InCu3Au4Sn4 (space group C2/m) by HSE06 → calculated energy gap 0.00 eV
YTi2Co2 (space group I4/mmm), (100) surface, 4.1 Å film by LDA (remark: doubtful: it includes the strain energy of another functional's geometry) → surface energy per unit area 2.07 J/m^2